Task: estimate the r2SCAN meta-GGA result for a Ga atom (bonded to 4 O; 2.93 Å from the defect) at an O vacancy (charge +2; the missing O was bonded to 2 Ga and 1 Zn; nearest metals Zn at 2.2 Å, Ga at 2.4 Å, Ga at 2.9 Å, Zn at 3.3 Å and Ga at 3.3 Å) in amorphous gallium-zinc oxide (5:1 Ga:Zn) (remark: not checked against measurements; a learned potential made the glass; includes a lasting rearrangement of the glass; without the cell's charged background, about 0.2 eV higher per unit of positive charge; with the core hole its sign may differ).
Answer: initial-state ΔBE(Ga 1s) vs. the Ga mean in the defect-free film -0.05 eV and initial-state contribution to the Ga 1s binding energy shift, referenced to the same atom with no defect present 0.07 eV